Computed values

When Ti5Sb3 (P63/mcm) is calculated with r²SCAN, the rms Fermi velocity is 2.16 10⁵ m/s, the ħω_p,a is 1.63 eV, the plasma frequency for light polarized along b is 1.63 eV and the plasma frequency along the c axis is 2.88 eV. When SiC9 (Pnnm) is calculated with r²SCAN+rVV10, the lowest plasma energy ħω_p over all polarisations is 1.31 eV, the plasma frequency anisotropy ωp,mid/ωp,max along the principal axes is 0.83, the flat-surface absorptance averaged over the solar spectrum is 62 %, the luminous transmittance in daylight (10 nm film) is 42 %, the plasmonic figure of merit −ε′/ε″ at 1064 nm is 0.00 and the power reflection coefficient at 1064 nm is 46 %. We ran r²SCAN on Li3NiIr5Zn (Cm) and found that its formation enthalpy is -0.2 eV/atom. We ran an NMR calculation (GIPAW in r²SCAN-L) on Ba2PdF6 (Cmce) and found that its Ω(¹⁹F) is 517 ppm. We ran G0W0 from r²SCAN on lead metaniobate (C2/c) and found that its Nv*K* (holes, G_0W_0) is 3.5, its assured Fermi surface complexity factor for holes from G0W0 is 3.3 and its assured DOS mass md* for holes from G₀W₀ is 5.18 m_e. We ran r²SCAN+rVV10, for the best-conducting or the mean polarisation on AgCuZnAlSe4 (I-4) (remark: above a zero of ε1 at 1.30 eV that is too damped to count) and found that its first plasmon energy Ep (best-conducting or mean polarisation) is 15.83 eV. We ran r²SCAN with the gap of HSE06, with independent particles on LaYNb2O2N4 (Pmc21) and found that its max. principal RI (λ = 633 nm) is 3.33. We ran r²SCAN on the (0001) surface of ScMgB4 (P6/mmm) and found that its E_surf is 2.0 J m-2. We ran HSE on MnGaO3 (Pmma) and found that its formation enthalpy is -1.9 eV/atom. When PbSnS2 (R3m) is calculated with r²SCAN, the net magnetization is 0.0 μ_B/atom. We ran r²SCAN+rVV10 on Re4PS8Br2 (P-1) and found that its formation enthalpy is -0.6 eV/atom. We ran r²SCAN on Sc2TaC3 (Immm) and found that its formation enthalpy is -0.7 eV/atom.